{"formula": "AlIn5P2As3Sb", "sg": "P1", "xc": "DFT (PBE)", "formation energy [eV per atom]": -0.24}
{"formula": "ordered In0.5Ga0.5S0.5Se0.5", "sg": "R3m", "case": "isolated sheet, 1 layer", "xc": "PBE+D3(BJ)", "formation energy [eV per atom]": -0.52}